Calculated properties

crystal	symmetry	case	theory	remark	result
Cd4Al3GaAs4S4	R3m	-	GGA-PBEsol	-	bulk modulus K 66 GPa
Ag₂Ga₉Mg₃	Immm, #71	point defect Li_{Ag}, dopant: Li, 16.7%	HSE06 hybrid DFT	-	N(E) within ~0.4 eV of EF 0.263 states/eV per atom
CdF₆GaIn	P312, #149	-	r2SCAN meta-GGA	-	lattice constant a 5.606 Å; unit-cell edge length c 5.639 Å
Co₄InS₈	F-43m, #216	(001)-oriented surface, film 4.8 angstroms in thickness	rMS-RPBEl	doubtful: it includes the strain energy of another functional's geometry	E_surf 0.27 J m-2